First-principles data

titanium iridium germanide Ti₄Ir₇Ge₆ (#229), neutral Ge_{Ir} (6-fold site), 34-site supercell, all Δμ = 0 relative to the elemental phases by PET-OMat-S (machine-learned potential) => E_form 3.86 eV
Pt8Cu (I4/mmm), neutral Pt vacancy (next to 2 Cu and 10 Pt), 27-atom cell, Pt-rich by PBEsol => E_form 1.25 eV